compound & symmetry & case & theory & remark & result \\
\hline
Ti$_2$AlC & P6$_3$/mmc & $\mathrm{Nb_{i}}$ & RPBE on r2SCAN geometries & not checked against measurements; it pushes an atom of Ti off its site & heat of solution of Nb from bulk niobium 2.14 eV \\
IrAl & Pm$\bar{3}$m & $\mathrm{Br_{i}}$, energetically most favorable site, Br supplied by HBr precursor, H$_2$ given off & r2SCAN+rVV10 on rescaled r2SCAN geometries & not checked against measurements; the real crystal is probably full of vacancies, unlike this ideal one; the small cell strains the interstitial, raising its energy & E$_{sol}$ (no ZPE) 11.55 eV; ΔE$_{sol}$ (with r2SCAN ZPE correction) 11.57 eV \\
MoSi$_2$ & I4/mmm & $\mathrm{Co_{i}}$ & RPBE on r2SCAN geometries & not checked against measurements; may not be converged with the cell's size & heat of solution of Co from bulk cobalt 2.09 eV \\
NiSi$_2$ & Fm$\bar{3}$m & $\mathrm{Nb_{Ni}}$ & DFT (r2SCAN) & not checked against measurements & defect formation energy of dissolved Nb, chemical potentials fixed by bulk Nb and bulk Ni 2.91 eV \\